crystal	method	remark	ΦBp [eV]
crystalline VWN2 on top of ZrO2, with 2 interfacial O atoms per nm²	r²SCAN with HSE06 band edges	a learned potential made the glass; doubtful	3.866
crystalline TcW on top of HfO2	r²SCAN with HSE06 band edges	a learned potential made the glass; doubtful	3.923
crystalline VYN2 on top of HfSiO4, with 2 interfacial O atoms per nm²	r²SCAN with HSE06 band edges	a learned potential made the glass; doubtful	4.97
crystalline Ta3YN4 on top of Al2O3, with 7 interfacial O atoms per nm²	r²SCAN with HSE06 band edges	a learned potential made the glass; doubtful	3.462